DFT results

With PBEsol on HSE06+D3(BJ) geometries, we obtain for an O dangling bond (backed by one Hf) with F in place of the O (charge 0; 1.5 Å into the amorphous HfO2 from the interface; nearest its centre are F at 0.0 Å, Hf at 1.9 Å and O at 2.9 Å) in a stack of a-HfO2/ML-WS2 (remark: atoms' shifts narrowly missed their lab check; one small model of the interface) a defect-induced initial-state S 2p core-level shift for one atom 3.2 Å from the defect center of 0.01 eV, a defect-induced initial-state O 1s core-level shift for one atom 3.5 Å from the defect center of 0.02 eV, a defect-induced initial-state Hf 4f core-level shift for one atom 3.6 Å from the defect center of -0.09 eV, an initial-state contribution to the defect-induced S 2p binding-energy shift ΔEB, averaged over 2 atoms at a distance of 3.8 Å from the defect center of -0.01 eV, a defect-induced initial-state Hf 4f core-level shift for one atom 3.9 Å from the defect center of -0.11 eV and a defect-induced initial-state Hf 4f core-level shift for one atom 4.0 Å from the defect center of 0.01 eV.